Calculated properties

1. cubic LaAlO3 in Pm-3m: DFT (PBEsol) energy relative to the Imma structure 5.43 meV/atom
2. tetragonal SrSnO3 in I4/mcm: PBEsol+D3(BJ) energy relative to the Imma structure 4.51 meV/atom